| formula | symmetry | case | theory | remark | result |
|---|---|---|---|---|---|
| TeAsCl | P3m1, #156 | 2D sheet, 2L | r²SCAN+D3(BJ) | - | me* 0.21 m_e |
| PtCoGe | P3m1, #156 | (11-20)-oriented surface, 8.1 Å thick | HSE06 | - | average DOS within approximately ±0.2 eV of the Fermi level 0.276 states/eV per atom; near-EF spin polarization 3.41 %; maximum spin magnetic moment on a single atom 2.194 μ_B |
| Pd6SnSb2 | P-62m, #189 | (10-10)-oriented surface, 19.3 Å thick | MS-PBEl | - | computed energy gap 0.00 eV |
| CdMg2Zn2O5 | C2, #5 | - | HSE06 | - | computed energy gap 2.89 eV |
| BiSbSeTe2 | Cm | - | PET-OMat-S+D3(BJ) (machine-learned potential) | without LO-TO splitting | ω_max(Γ) 165 cm-1 |
| CaS2 | Immm, #71 | - | GAM | - | polycrystalline shear modulus in the Voigt-Reuss-Hill approximation 14.92 GPa; Hill-averaged Young's modulus 40.23 GPa; Poisson's ratio (Voigt–Reuss–Hill average) 0.348; longitudinal sound velocity vl (polycrystalline) 5.181 km s⁻¹; shear sound speed (polycrystalline) 2.502 km s⁻¹; elastic Debye temperature θD 289.5 K |
| La3SmN4 | Pm-3m, #221 | - | HISS | doubtful: the run may have ended in a false, metastable or unconverged electronic or spin state | maximum spin magnetic moment on a single atom 5.109 μ_B |
| BeZnS2 | Cm | (11-20) surface, 7.2 Å film | WC | - | ionization potential (IP) 6.35 eV |
| Ag3Cu2 | P4/mmm, #123 | (101)-oriented surface, 11.1 Å thick | mBEEF | doubtful: it includes the strain energy of another functional's geometry | surface energy per unit area 0.99 J m⁻² |
| ZnSnBi2 | I-42d, #122 | (110)-oriented surface, 6.9 Å thick | PBEsol | - | WF 4.36 eV |
| Ge3Se5O | P1, #1 | - | SevenNet-0 (machine-learned potential) | - | shear sound speed (polycrystalline) 1.646 km s⁻¹; elastic Debye temperature θD 183.0 K |
| Sr2CuAsO | P2_1/m, #11 | - | PBEsol | - | mh* (harmonic average over directions) 0.255 m_e; polycrystalline shear modulus in the Voigt-Reuss-Hill approximation 38.76 GPa; Hill-averaged Young's modulus 96.57 GPa; highest Γ-point phonon frequency of the simulation cell 452.9 cm-1; Poisson's ratio (Voigt–Reuss–Hill average) 0.246; longitudinal sound velocity vl (polycrystalline) 4.656 km s⁻¹ |
| MgHgS2 | Cm, #8 | - | r2SCAN | - | computed energy gap 1.49 eV |
| NaLiH2S2 | C2, #5 | neutral Li antisite on the Na site, 24-atom simulation cell, with respect to the elemental phases | MACE-MPA-0 (machine-learned potential) | - | formation enthalpy -0.02 eV |
| ilmenite-type MgGeO3 | R-3, #148 | Cu incorporated on the Mg sublattice, substituted fraction x = 1/8 | PBEsol+SOC | - | total spin moment ms of the cell 0.996 μ_B; maximum spin magnetic moment on a single atom 0.615 μ_B; magnitude of the largest atomic orbital magnetic moment 0.089 μ_B |
| Sc4Pt2CuZn | R-3m, #166 | (11-20)-oriented surface, 6.9 Å thick | HSE06 | doubtful: it includes the strain energy of another functional's geometry | surface energy per unit area 1.36 J m⁻² |
| CaPdAgSi2 | I-4m2, #119 | (100)-oriented surface, 10.5 Å thick | HSEsol | - | computed energy gap 0.00 eV |
| Ga3N2P | P31m, #157 | O incorporated on the N sublattice (site 2 of 2), substituted fraction x = 1/12 | HSE06 | - | computed widest band gap in the vicinity of the Fermi level 1.074 eV; computed energy separation between the highest filled and lowest empty states 0.000 eV |
| alpha-GeSe | - | Mn incorporated on the Ge sublattice, substituted fraction x = 1/16 | r²SCAN+rVV10 | - | unit cell dimension a 11.11 Å; b lattice parameter 3.815 Å; length of lattice vector c 4.453 Å; average bond length at the dopant site (3 nearest neighbors) 2.561 Å; relative change in volume per atom -0.829 % |
| Cu3AgNb4O12 | P1, #1 | - | PBEsol | - | E_f -1.93 eV per atom |
| CaMgZn2Al2 | P-3m1 | Hg substituting for Zn, 1 in 12 | HSE06 | - | substitutional energy -0.25 eV |
| GaAl2B2N5 | Imm2 | (010) surface, 7.1 Å film | LDA | - | ionization potential (IP) 4.47 eV |
| MnRhTe | F-43m, #216 | - | PBEsol | - | unit cell dimension a 6.060 Å; mass per unit volume 8.518 g/cc; average distance from each atom to its closest neighbor 2.624 Å; smallest interatomic separation 2.624 Å |
| D022 TaAl3 | - | Ti incorporated on the Al sublattice (site 1 of 2), substituted fraction x = 1/27 | HSE06 | - | average DOS within approximately ±0.4 eV of the Fermi level 0.166 states/eV per atom |